Compound; Symmetry; Case; Functional; Remark; Result
Ba1 Ca2 In6 O12; P-6, hexagonal; -; r²SCAN; -; "mean on site force constant (Ba) 109 N/m; mean on site force constant (Ca) 133 N/m; mean on site force constant (In) 260 N/m; mean on site force constant (O) 162 N/m"
In1 Mg1 Y1; P-62m, hexagonal; hole transport; r2SCAN + SOC; The undoped crystal's own electrons and holes change the coefficient by 10 μV/K or more up to 10²⁰ per cm³ at 300 K, up to 10²¹ at 600 K and up to 10²¹ at 900 K, and the second set's often at heavier doping and lower temperature too. Those values, of which some even have their sign reversed, hang on the overlap, and on giving electrons and holes the same relaxation time. r2SCAN can close a real gap. HSE06 gives these bands no gap; "highest power factor over relaxation time (300 K) 3.7 ×10¹⁰ W/(m K² s); highest power factor over relaxation time (600 K) 8.7 ×10¹⁰ W/(m K² s); highest power factor over relaxation time (900 K) 11 ×10¹⁰ W/(m K² s)"
O6 Se2 Sn1; P21/c, monoclinic; -; r²SCAN; -; "highest phonon frequency 898 cm-1; highest longitudinal phonon frequency at gamma 896 cm-1; mean phonon frequency 372 cm-1; Debye temperature of the mean phonon frequency 714 K; widest phonon gap 101 cm-1; zero point energy 69.2 meV/atom"
Cr1 O8 Sr4 Ta1; Cmmm, orthorhombic; -; r2SCAN+U; -; "energy above hull 0.0 meV/atom; density 6.07 g/cm³; formation energy with spin-orbit coupling -3.178 eV/atom"